{"compound": "Au2 Ba6 P1", "space_group": "Pnnm, #58", "method": "DFT (r2SCAN)", "maximum ρλ over the transport axes [×10⁻¹⁶ Ω m²]": 67.8}
{"compound": "In2 Pd1 Pt2 Zn1 Zr3", "space_group": "Amm2, #38", "method": "DFT (r2SCAN)", "maximum ρλ over the transport axes [×10⁻¹⁶ Ω m²]": 202}
{"compound": "Sr4PdCu3", "space_group": "Pmm2", "method": "DFT (r2SCAN)", "elastic stiffness constant C44 [GPa]": 21.8, "elastic stiffness constant C55 [GPa]": 21.4, "elastic stiffness constant C66 [GPa]": 19.9}
{"compound": "Tl2PbInBr6", "space_group": "R3", "method": "r2SCAN+rVV10", "calculated minimum direct energy gap [eV]": 0.28}